r2SCAN molecular dynamics predicts that the aluminum recoil atom in aluminum fluoride (α-AlF$_{3}$ structure, bonded to 6 F, 176-atom supercell at 0 K, recoil about 3° from [10$\bar{1}$0] and 40° from the nearest bond direction, passing 1.1 Å from the F atom 1.4 Å ahead) has a maximum kinetic energy of any atom other than the PKA at a recoil energy of 35.7 eV of 5.3 eV, a maximum kinetic energy of any atom other than the PKA at a recoil energy of 42.8 eV of 6.1 eV, a maximum kinetic energy of any atom other than the PKA at a recoil energy of 51.4 eV of 9.3 eV, a maximum kinetic energy of any atom other than the PKA at a recoil energy of 61.6 eV of 12.6 eV, a maximum kinetic energy of any atom other than the PKA at a recoil energy of 74 eV of 15.6 eV and a maximum kinetic energy of any atom other than the PKA at a recoil energy of 81 eV of 16.8 eV.